Ta$_5$Zr (Cmmm, orthorhombic) was studied in rev-vdW-DF2, where its calculated bandgap energy equals 0.00 eV.

As measured, unstrained GeO2 (amorphous) has an optical gap of 5.63 eV. Within revTPSS, α-cristobalite GeO2 (P41212) (-1% biaxial strain in the (100) plane) is found to have a calculated bandgap energy of 3.76 eV.